Relaxed structures from a DFT study of CH4 adsorbed on Si-terminated tetragonal MoSi2(112) precovered with 14.5 O per nm²

They can include metastable forms and reference structures, such as a clean host or a free molecule. Learned potentials proposed many of the starting structures, and made any amorphous part.

A slab (CH4Mo24O18Si60), relaxed in rev-vdW-DF2 with the first 48 atoms held:
107
Lattice="12.8556 0 0 -3.222 9.6417 0 0 0 25" pbc="T T F"
Si 3.178 3.18 6
Si 9.606 3.18 6
Si -0.039 6.394 6
Si 6.389 6.394 6
Si 3.172 9.608 6
Si 9.6 9.608 6
Si 5.609 2.397 6.673
Si 12.036 2.397 6.673
Si 2.392 5.611 6.673
Si 8.82 5.611 6.673
Si -0.825 8.825 6.673
Si 5.603 8.825 6.673
Mo 1.581 1.583 7.321
Mo 8.009 1.583 7.321
Mo 4.793 4.797 7.321
Mo 11.22 4.797 7.321
Mo 1.576 8.011 7.321
Mo 8.004 8.011 7.321
Si 3.982 0.769 7.968
Si 10.41 0.769 7.968
Si 0.765 3.983 7.968
Si 7.193 3.983 7.968
Si 3.977 7.197 7.968
Si 10.404 7.197 7.968
Si 3.196 3.199 8.641
Si 9.624 3.199 8.641
Si -0.02 6.413 8.641
Si 6.407 6.413 8.641
Si 3.191 9.627 8.641
Si 9.619 9.627 8.641
Mo 5.597 2.385 9.289
Mo 12.024 2.385 9.289
Mo 2.38 5.599 9.289
Mo 8.808 5.599 9.289
Mo -0.836 8.813 9.289
Mo 5.591 8.813 9.289
Si 1.57 1.571 9.937
Si 7.997 1.571 9.937
Si 4.781 4.785 9.937
Si 11.209 4.785 9.937
Si 1.564 7.999 9.937
Si 7.992 7.999 9.937
Si 4 0.787 10.609
Si 10.428 0.787 10.609
Si 0.784 4.001 10.609
Si 7.212 4.001 10.609
Si 3.995 7.215 10.609
Si 10.423 7.215 10.609
Mo 3.177 3.201 11.187
Mo -0.02 6.404 11.188
Mo 6.398 6.41 11.179
Mo 3.174 9.62 11.248
Mo 9.616 9.619 11.198
Mo 9.619 3.185 11.35
Si -0.789 8.784 11.906
Si 5.558 2.399 12.033
Si 12.059 2.355 11.954
Si 2.367 5.557 12.009
Si 8.746 5.673 11.982
Si 5.601 8.697 11.981
Si 8.109 1.44 12.494
Si 1.646 1.717 12.52
Si -1.584 4.904 12.549
Si 4.846 4.913 12.495
Si 1.681 7.935 12.521
Si 8.119 8.053 12.579
Mo 10.494 0.664 13.134
Mo -2.406 7.232 13.136
Mo 0.749 4.058 13.22
Mo 7.13 4.072 13.2
Mo 3.972 7.178 13.218
Mo 4.019 0.869 13.269
Si 9.541 3.095 13.9
O 1.019 8.395 14.037
O 8.008 2.225 14.053
Si -2.022 9.479 14.061
Si -0.495 1.783 14.425
Si 5.653 8.924 14.537
O 3.893 2.687 14.72
O 8.868 4.371 14.725
O 10.747 2.394 14.843
O 5.545 7.248 14.836
Si 2.291 3.157 14.923
O 0.287 5.521 14.914
O 2.904 6.735 14.924
Si 1.954 5.468 15.019
Si 6.437 5.809 15.005
Si 9.29 6.002 15.047
O 2.592 0.31 15.098
Si 5.513 3.393 15.071
O 4.151 9.405 15.089
Si 5.944 0.645 15.203
Si -1.093 6.549 15.199
O 0.644 2.679 15.312
Si 0.503 8.804 15.57
O 7.818 6.382 15.741
O 6.113 2.122 15.945
O 5.486 4.801 15.97
O 2.451 4.331 16.116
O 10.57 5.839 16.132
O -0.258 7.57 16.261
O 1.787 9.419 16.324
H 8.861 9.056 16.576
H 0.285 0.6 17.431
C 9.403 9.274 17.506
H -2.72 8.48 17.694
H 8.685 9.314 18.334
